Calculated properties

According to r²SCAN+D4, rhombohedral Sb₉Te (R3̄m, #166) has an E_f of 0.00 eV/atom.